Calculated properties

compound & case & functional & remark & isotropic ¹⁷O hyperfine coupling a [MHz] & axial ¹⁷O hyperfine coupling b (A∥ = a + 2b) [MHz] & quadrupole coupling eQVzz/h of ¹⁷O [MHz] & net spin on the atom (in its Voronoi cell) [electrons] \\
\hline
alpha-Al$_{2}$O$_{3}$ & Ge-for-Al substitution adjacent to the Al vacancy, charge 0, spin 1, about C1 symmetry, nucleus: O with 3 Al at 1.77 to 1.85 Å, 3.11 Å from the atom with the most spin & PBEsol on HSE06 geometries & the ground state is unsure & -8.85 & -13.4 & -0.41 & 0.176 \\